Calculated properties

DFT (r2SCAN) gives tetragonal NaLi2PS4 in #121 an E_f of -1.09 eV/atom. DFT (r2SCAN) gives rhombohedral Sr4SnO6 in #167 an E_f of -2.74 eV/atom.